Computed values

| Compound | Functional | Remark | Result |
|---|---|---|---|
| interface between TiPdGe and 4H-SiC(0001) | r2SCAN with HSE06 band edges | this method failed its lab check | n-type Schottky barrier height 0.81 eV; p-type Schottky barrier height 2.32 eV |
| R-3m Bi(01-12) on I41/amd ZrSiO4(110) | r2SCAN+rVV10 with HSE06 band edges | this method failed a lab check: a barrier's change between two metals on one substrate | n-type Schottky barrier height 1.35 eV; p-type Schottky barrier height 5.14 eV |
| interface between TiH2 and InAlP2(001) | r2SCAN with HSE06 band edges | this method failed its lab check | n-type Schottky barrier height 0.90 eV; p-type Schottky barrier height 1.33 eV |
| interface between OsB2 and 6H-SiC(000-1) | r2SCAN with HSE06 band edges | this method failed its lab check | n-type Schottky barrier height 1.08 eV; p-type Schottky barrier height 1.83 eV |
| Sr(111) in contact with Li2O(111) | r2SCAN+rVV10 with HSE06 band edges | - | n-type Schottky barrier height 3.49 eV |
| PtGe on InGaAs2(001) | r2SCAN with HSE06 band edges | this method failed a lab check: a barrier's change between two contacts on one III–V crystal; this method failed a lab check: a barrier's change between two nitrides or other such compounds on Si or Ge | n-type Schottky barrier height 0.12 eV; p-type Schottky barrier height 0.40 eV |
| interface between Ta2Si and Si(001), with In segregated at the interface | r2SCAN with HSE06 band edges | this method failed its lab check | n-type Schottky barrier height 0.43 eV; p-type Schottky barrier height 0.69 eV |
| hexagonal C(0001) contact on hexagonal Ba4Ta2O9(0001) | r2SCAN+rVV10 with HSE06 band edges | this method failed a lab check: a barrier's change between two metals on one substrate | n-type Schottky barrier height 4.75 eV; p-type Schottky barrier height 0.85 eV |
| orthorhombic Ti6Ge5(011) contact on rhombohedral KTbS2(10-14) | r2SCAN+rVV10 with HSE06 band edges | this method failed a lab check: a barrier's change between two metals on one substrate; 4f levels left out | n-type Schottky barrier height 0.50 eV; p-type Schottky barrier height 2.64 eV |
| interface between MnCoSi and Si(111) | r2SCAN with HSE06 band edges | this method failed its lab check | n-type Schottky barrier height 0.38 eV; p-type Schottky barrier height 0.73 eV |
| interface between Sr5Si3 and Si(110), with Te segregated at the interface | r2SCAN with HSE06 band edges | this method failed its lab check | n-type Schottky barrier height 0.60 eV; p-type Schottky barrier height 0.52 eV |
| Na(110) on HfO2(111) (baddeleyite structure) | r2SCAN+rVV10 with HSE06 band edges | - | n-type Schottky barrier height 0.84 eV |
| Fm-3m ScSb(100) on F-43m GaAs(110) | r2SCAN+rVV10 with HSE06 band edges | this method failed a lab check: a barrier's change between two metals on one substrate | n-type Schottky barrier height 0.93 eV; p-type Schottky barrier height 0.37 eV |
| cubic Co2MnSi(111) contact on trigonal Er2O2Se(0001) | r2SCAN+rVV10 with HSE06 band edges | this method failed a lab check: a barrier's change between two metals on one substrate; 4f levels left out | n-type Schottky barrier height 1.16 eV; p-type Schottky barrier height 1.82 eV |
| interface between Lu3Si5 and BP(001) | r2SCAN with HSE06 band edges | this method failed a lab check: a barrier's change between two contacts on one III–V crystal; this method failed a lab check: a barrier's change between two nitrides or other such compounds on Si or Ge | n-type Schottky barrier height 1.20 eV; p-type Schottky barrier height 0.75 eV |
| interface between LaZn4 and GaN(0001) | r2SCAN with HSE06 band edges | this method failed its lab check | n-type Schottky barrier height 1.28 eV; p-type Schottky barrier height 1.87 eV |
| MoSi2-type TaNi2(110) contact on cubic AlAs(110) | r2SCAN+rVV10 with HSE06 band edges | this method failed a lab check: a barrier's change between two metals on one substrate | n-type Schottky barrier height 0.75 eV; p-type Schottky barrier height 1.23 eV |
| Pb(001) in contact with polar orthorhombic hafnia-type HfO2(100) | r2SCAN+rVV10 with HSE06 band edges | - | n-type Schottky barrier height 1.48 eV |
| tetragonal Ni3P(110) contact on PbFCl-type LaSF(001) | r2SCAN+rVV10 with HSE06 band edges | this method failed a lab check: a barrier's change between two metals on one substrate | n-type Schottky barrier height 0.03 eV; p-type Schottky barrier height 2.32 eV |
| TiNi3 on 4H-SiC(0001) | r2SCAN with HSE06 band edges | this method failed its lab check | n-type Schottky barrier height 1.69 eV; p-type Schottky barrier height 1.44 eV |
| TiSi2(001) (Fddd) contact on rhombohedral KDyS2(0001) | r2SCAN+rVV10 with HSE06 band edges | this method failed a lab check: a barrier's change between two metals on one substrate; 4f levels left out | n-type Schottky barrier height 2.87 eV; p-type Schottky barrier height 0.29 eV |
| tetragonal Ba2Nb5O9(001) contact on hexagonal Si3N4(10-10) | r2SCAN+rVV10 with HSE06 band edges | this method failed a lab check: a barrier's change between two metals on one substrate | n-type Schottky barrier height 3.54 eV; p-type Schottky barrier height 2.25 eV |
| Y on GaP(110) | r2SCAN with HSE06 band edges | this method failed a lab check: a barrier's change between two contacts on one III–V crystal; this method failed a lab check: a barrier's change between two nitrides or other such compounds on Si or Ge | n-type Schottky barrier height 1.10 eV; p-type Schottky barrier height 1.13 eV |
| interface between V3Pd and InP(110) | r2SCAN with HSE06 band edges | this method failed its lab check | n-type Schottky barrier height 0.32 eV; p-type Schottky barrier height 1.02 eV |